Crystal & Theory & Remark & Result \\
\hline
non-crystalline As0.09Se0.06S0.85 & r2SCAN+rVV10 & a learned potential made the glass; this method failed its lab check; its conductivities tend to be low & κAF at 100 K 0.140 W m⁻¹ K⁻¹; κAF at 150 K 0.148 W m⁻¹ K⁻¹; κAF at 200 K 0.152 W m⁻¹ K⁻¹; κAF at 250 K 0.154 W m⁻¹ K⁻¹; κAF at 400 K 0.157 W m⁻¹ K⁻¹; κAF at 500 K 0.157 W m⁻¹ K⁻¹ \\
non-crystalline SiAlOxNy (Si:Al = 79:21, O:N = 30:70) & r2SCAN+rVV10 & a learned potential made the glass; this method failed its lab check; its conductivities tend to be low & κAF at 100 K 0.479 W m⁻¹ K⁻¹; κAF at 150 K 0.769 W m⁻¹ K⁻¹; κAF at 200 K 0.993 W m⁻¹ K⁻¹; κAF at 250 K 1.16 W m⁻¹ K⁻¹; κAF at 400 K 1.46 W m⁻¹ K⁻¹; κAF at 500 K 1.56 W m⁻¹ K⁻¹ \\
non-crystalline Ga0.32Si0.28W0.2Zn0.2O1.84 & r2SCAN+rVV10 & a learned potential made the glass; this method failed its lab check; its conductivities tend to be low & κAF at 600 K 0.662 W m⁻¹ K⁻¹ \\
non-crystalline Si-C-H-N (23 at.% C, 21 at.% H and 11 at.% N, balance Si, ρ = 2.408 g/cm³) & r2SCAN+rVV10 & a learned potential made the glass; this method failed its lab check; its conductivities tend to be low & κAF at 600 K 1.08 W m⁻¹ K⁻¹ \\
amorphous Zn68W20Ge12 oxide & r2SCAN+rVV10 & a learned potential made the glass; this method failed its lab check; its conductivities tend to be low & κAF at 100 K 0.383 W m⁻¹ K⁻¹; κAF at 150 K 0.484 W m⁻¹ K⁻¹; κAF at 200 K 0.548 W m⁻¹ K⁻¹; κAF at 250 K 0.592 W m⁻¹ K⁻¹; κAF at 400 K 0.663 W m⁻¹ K⁻¹; κAF at 500 K 0.685 W m⁻¹ K⁻¹ \\
non-crystalline B0.35C0.56N0.09 (ρ = 2.720 g/cm³) & r2SCAN+rVV10 & a learned potential made the glass; this method failed its lab check; its conductivities tend to be low & κAF at 100 K 0.463 W m⁻¹ K⁻¹; κAF at 150 K 0.878 W m⁻¹ K⁻¹; κAF at 200 K 1.29 W m⁻¹ K⁻¹; κAF at 250 K 1.65 W m⁻¹ K⁻¹; κAF at 400 K 2.40 W m⁻¹ K⁻¹; κAF at 500 K 2.68 W m⁻¹ K⁻¹ \\
non-crystalline Ti0.38Zr0.34Ta0.28O2.14 & r2SCAN+rVV10 & a learned potential made the glass; this method failed its lab check; its conductivities tend to be low & κAF at 600 K 1.07 W m⁻¹ K⁻¹ \\
amorphous Ti37Ta33Nb30 oxide & r2SCAN+rVV10 & a learned potential made the glass; this method failed its lab check; its conductivities tend to be low & κAF at 100 K 0.394 W m⁻¹ K⁻¹; κAF at 150 K 0.548 W m⁻¹ K⁻¹; κAF at 200 K 0.659 W m⁻¹ K⁻¹; κAF at 250 K 0.741 W m⁻¹ K⁻¹; κAF at 400 K 0.879 W m⁻¹ K⁻¹; κAF at 500 K 0.925 W m⁻¹ K⁻¹ \\
amorphous Al57Si43 oxide & r2SCAN+rVV10 & a learned potential made the glass; this method failed its lab check; its conductivities tend to be low & κAF at 100 K 0.479 W m⁻¹ K⁻¹; κAF at 150 K 0.707 W m⁻¹ K⁻¹; κAF at 200 K 0.874 W m⁻¹ K⁻¹; κAF at 250 K 0.996 W m⁻¹ K⁻¹; κAF at 400 K 1.21 W m⁻¹ K⁻¹; κAF at 500 K 1.28 W m⁻¹ K⁻¹ \\
non-crystalline P0.05Se0.68S0.27 & r2SCAN+rVV10 & a learned potential made the glass; this method failed its lab check; its conductivities tend to be low & κAF at 600 K 0.121 W m⁻¹ K⁻¹ \\
amorphous Zn80Sn12Hf8 oxide & r2SCAN+rVV10 & a learned potential made the glass; this method failed its lab check; its conductivities tend to be low & κAF at 100 K 0.460 W m⁻¹ K⁻¹; κAF at 150 K 0.592 W m⁻¹ K⁻¹; κAF at 200 K 0.682 W m⁻¹ K⁻¹; κAF at 250 K 0.743 W m⁻¹ K⁻¹; κAF at 400 K 0.836 W m⁻¹ K⁻¹; κAF at 500 K 0.863 W m⁻¹ K⁻¹ \\
non-crystalline Sn0.57In0.2Ga0.14Zn0.09O1.74 & r2SCAN+rVV10 & a learned potential made the glass; this method failed its lab check; its conductivities tend to be low & κAF at 100 K 0.449 W m⁻¹ K⁻¹; κAF at 150 K 0.601 W m⁻¹ K⁻¹; κAF at 200 K 0.707 W m⁻¹ K⁻¹; κAF at 250 K 0.782 W m⁻¹ K⁻¹; κAF at 400 K 0.898 W m⁻¹ K⁻¹; κAF at 500 K 0.934 W m⁻¹ K⁻¹ \\
non-crystalline Al0.84Zr0.16O1.58 & r2SCAN+rVV10 & a learned potential made the glass; this method failed its lab check; its conductivities tend to be low & κAF at 600 K 1.66 W m⁻¹ K⁻¹ \\
non-crystalline Ga0.06Ge0.37As0.26S0.31 & r2SCAN+rVV10 & a learned potential made the glass; this method failed its lab check; its conductivities tend to be low & κAF at 100 K 0.213 W m⁻¹ K⁻¹; κAF at 150 K 0.234 W m⁻¹ K⁻¹; κAF at 200 K 0.244 W m⁻¹ K⁻¹; κAF at 250 K 0.248 W m⁻¹ K⁻¹; κAF at 400 K 0.254 W m⁻¹ K⁻¹; κAF at 500 K 0.256 W m⁻¹ K⁻¹ \\
non-crystalline Ge0.33Te0.45Se0.22 & r2SCAN+rVV10 & a learned potential made the glass; this method failed its lab check; its conductivities tend to be low & κAF at 600 K 0.137 W m⁻¹ K⁻¹ \\
non-crystalline Sn0.71Zn0.22Ga0.07O1.745 & r2SCAN+rVV10 & a learned potential made the glass; this method failed its lab check; its conductivities tend to be low & κAF at 600 K 0.906 W m⁻¹ K⁻¹ \\
non-crystalline SiMgOxNy (Si:Mg = 54:46, O:N = 62:38) & r2SCAN+rVV10 & a learned potential made the glass; this method failed its lab check; its conductivities tend to be low & κAF at 600 K 1.46 W m⁻¹ K⁻¹ \\
non-crystalline silicon-carbon (50 at.% Si and 50 at.% C, ρ = 2.86 g/cm³) & r2SCAN+rVV10 & a learned potential made the glass; this method failed its lab check; its conductivities tend to be low & κAF at 100 K 0.577 W m⁻¹ K⁻¹; κAF at 150 K 0.943 W m⁻¹ K⁻¹; κAF at 200 K 1.21 W m⁻¹ K⁻¹; κAF at 250 K 1.39 W m⁻¹ K⁻¹; κAF at 400 K 1.67 W m⁻¹ K⁻¹; κAF at 500 K 1.76 W m⁻¹ K⁻¹ \\
non-crystalline C-H-Si (13 at.% H and 11 at.% Si, balance C, ρ = 2.675 g/cm³) & r2SCAN+rVV10 & a learned potential made the glass; this method failed its lab check; its conductivities tend to be low & κAF at 100 K 0.419 W m⁻¹ K⁻¹; κAF at 150 K 0.726 W m⁻¹ K⁻¹; κAF at 200 K 1.00 W m⁻¹ K⁻¹; κAF at 250 K 1.24 W m⁻¹ K⁻¹; κAF at 400 K 1.71 W m⁻¹ K⁻¹; κAF at 500 K 1.89 W m⁻¹ K⁻¹ \\
non-crystalline Hf0.61Ti0.39O2 & r2SCAN+rVV10 & a learned potential made the glass; this method failed its lab check; its conductivities tend to be low & κAF at 600 K 1.07 W m⁻¹ K⁻¹ \\
non-crystalline Ge0.13Se0.56S0.31 & r2SCAN+rVV10 & a learned potential made the glass; this method failed its lab check; its conductivities tend to be low & κAF at 100 K 0.115 W m⁻¹ K⁻¹; κAF at 150 K 0.121 W m⁻¹ K⁻¹; κAF at 200 K 0.123 W m⁻¹ K⁻¹; κAF at 250 K 0.124 W m⁻¹ K⁻¹; κAF at 400 K 0.126 W m⁻¹ K⁻¹; κAF at 500 K 0.126 W m⁻¹ K⁻¹ \\
non-crystalline Hf0.84Mg0.16O1.84 & r2SCAN+rVV10 & a learned potential made the glass; this method failed its lab check; its conductivities tend to be low & κAF at 600 K 1.00 W m⁻¹ K⁻¹ \\
non-crystalline SiOxNy (O:N = 75:25) & r2SCAN+rVV10 & a learned potential made the glass; the cells have voids; this method failed its lab check; its conductivities tend to be low & κAF at 100 K 0.419 W m⁻¹ K⁻¹; κAF at 150 K 0.616 W m⁻¹ K⁻¹; κAF at 200 K 0.759 W m⁻¹ K⁻¹; κAF at 250 K 0.866 W m⁻¹ K⁻¹; κAF at 400 K 1.06 W m⁻¹ K⁻¹; κAF at 500 K 1.13 W m⁻¹ K⁻¹ \\
non-crystalline Ga0.4Sn0.33In0.27O1.66 & r2SCAN+rVV10 & a learned potential made the glass; this method failed its lab check; its conductivities tend to be low & κAF at 600 K 0.953 W m⁻¹ K⁻¹ \\
amorphous Hf74Sr26 oxide & r2SCAN+rVV10 & a learned potential made the glass; this method failed its lab check; its conductivities tend to be low & κAF at 100 K 0.392 W m⁻¹ K⁻¹; κAF at 150 K 0.523 W m⁻¹ K⁻¹; κAF at 200 K 0.618 W m⁻¹ K⁻¹; κAF at 250 K 0.686 W m⁻¹ K⁻¹; κAF at 400 K 0.793 W m⁻¹ K⁻¹; κAF at 500 K 0.826 W m⁻¹ K⁻¹ \\
non-crystalline Sn0.6Mg0.24Ge0.16O1.76 & r2SCAN+rVV10 & a learned potential made the glass; this method failed its lab check; its conductivities tend to be low & κAF at 100 K 0.426 W m⁻¹ K⁻¹; κAF at 150 K 0.584 W m⁻¹ K⁻¹; κAF at 200 K 0.693 W m⁻¹ K⁻¹; κAF at 250 K 0.770 W m⁻¹ K⁻¹; κAF at 400 K 0.890 W m⁻¹ K⁻¹; κAF at 500 K 0.927 W m⁻¹ K⁻¹ \\
non-crystalline C-Si-H-N (26 at.% Si, 22 at.% H and 7 at.% N, balance C, ρ = 2.226 g/cm³) & r2SCAN+rVV10 & a learned potential made the glass; this method failed its lab check; its conductivities tend to be low & κAF at 100 K 0.383 W m⁻¹ K⁻¹; κAF at 150 K 0.593 W m⁻¹ K⁻¹; κAF at 200 K 0.746 W m⁻¹ K⁻¹; κAF at 250 K 0.854 W m⁻¹ K⁻¹; κAF at 400 K 1.03 W m⁻¹ K⁻¹; κAF at 500 K 1.09 W m⁻¹ K⁻¹ \\
non-crystalline Ge0.05Te0.55Se0.4 & r2SCAN+rVV10 & a learned potential made the glass; this method failed its lab check; its conductivities tend to be low & κAF at 100 K 0.125 W m⁻¹ K⁻¹; κAF at 150 K 0.129 W m⁻¹ K⁻¹; κAF at 200 K 0.131 W m⁻¹ K⁻¹; κAF at 250 K 0.132 W m⁻¹ K⁻¹; κAF at 400 K 0.132 W m⁻¹ K⁻¹; κAF at 500 K 0.133 W m⁻¹ K⁻¹ \\
non-crystalline Zn0.64Sn0.36O1.36 & r2SCAN+rVV10 & a learned potential made the glass; this method failed its lab check; its conductivities tend to be low & κAF at 600 K 0.918 W m⁻¹ K⁻¹ \\
non-crystalline Zr0.7La0.3O1.85 & r2SCAN+rVV10 & a learned potential made the glass; this method failed its lab check; its conductivities tend to be low & κAF at 100 K 0.450 W m⁻¹ K⁻¹; κAF at 150 K 0.625 W m⁻¹ K⁻¹; κAF at 200 K 0.747 W m⁻¹ K⁻¹; κAF at 250 K 0.829 W m⁻¹ K⁻¹; κAF at 400 K 0.953 W m⁻¹ K⁻¹; κAF at 500 K 0.990 W m⁻¹ K⁻¹ \\
non-crystalline Sn0.15Sb0.33Se0.52 & r2SCAN+rVV10 & a learned potential made the glass; this method failed its lab check; its conductivities tend to be low & κAF at 100 K 0.175 W m⁻¹ K⁻¹; κAF at 150 K 0.187 W m⁻¹ K⁻¹; κAF at 200 K 0.191 W m⁻¹ K⁻¹; κAF at 250 K 0.194 W m⁻¹ K⁻¹; κAF at 400 K 0.196 W m⁻¹ K⁻¹; κAF at 500 K 0.197 W m⁻¹ K⁻¹ \\
amorphous Si55Ge34Ca11 oxide & r2SCAN+rVV10 & a learned potential made the glass; this method failed its lab check; its conductivities tend to be low & κAF at 600 K 0.817 W m⁻¹ K⁻¹ \\